Simulation summary

When KLaSn2O6 (space group P4/mmm) is calculated with DFT (LDA) (remark: doubtful), the hole conductivity effective mass (directional harmonic mean) is 1.855 m_0.
We ran hybrid DFT (HSE06) on B₂NAs (space group P4̄m2) and found that its theoretical band gap Eg is 0.93 eV.
When MoB₂ (space group P6₃/mmc) is calculated with DFT-PBE, the N(E) within ~0.4 eV of EF is 0.286 states/eV per atom.
We ran DFT-PBEsol on MoP (space group P6₃/mmc) (uniaxial strain ∥ [11̄00]: -3%) (remark: doubtful) and found that its D(EF) is 0.430 states/eV per atom.
When a sheet of PtO2 is calculated with DFT (LDA), the theoretical minimum direct band gap is 2.235 eV.
We ran PET-OMAD-S (machine-learned potential) on PdIr₃GeSi (space group Pmma) (at p = 6 GPa) and found that its mean atomic volume is 13.8 Å3/atom.
When SnGeS₂ (space group Cm) ((001) plane strained biaxially by +1.5%, remaining dimensions unchanged) is calculated with DFT (LDA), the mean nearest-neighbour distance is 2.607 Å and the distance from S to its farthest first-shell neighbor is 2.965 Å.
When V₂W₂CN₃ (space group Pmm2) is calculated with optB88-vdW, the formation energy is -0.65 eV atom⁻¹.
We ran DFT-PBEsol on NiAu₂AgSn₄ (space group P2/m) and found that its formation energy is -0.19 eV atom⁻¹.
When CoPt3Si8 (space group Cmmm) (+3% uniaxial strain along [001]) is calculated with DFT-PBEsol, the theoretical band gap Eg is 0.00 eV.
When Hf₂Sn₂S₅Se₃ (space group Pm) is calculated with HSEsol, the theoretical band gap Eg is 0.37 eV.
When Sr₄ZrHf₃O₁₂ (space group Pmmm) (at p = 2 GPa) is calculated with mBJ, the theoretical band gap Eg is 4.90 eV.
When t-HfO₂ (at p = 2.5 GPa) is calculated with DFT-PBE (remark: doubtful), the static dielectric constant ε0 is 101.8. Experimentally, HfO2 (phase not stated) at ambient pressure has a static permittivity of 25 (298 K).
We ran r2SCAN+D3(BJ) on defect stannite ZnGa₂S₄ and found that its formation energy is -0.94 eV atom⁻¹.
We ran MACE-MPA-0 (machine-learned potential) on AgCuZn₂ (space group P4/mmm) (uniaxial strain ∥ [110]: +4.5%) and found that its mean atomic volume is 14.7 Å3/atom.
We ran DFT-PBE on SnSiO₄ (space group P2) (+1% (001) biaxial strain) and found that its energy relative to the unstrained structure is 0.224 meV/atom and its mean in-plane stress σ∥ (positive = tensile) is 0.492 GPa.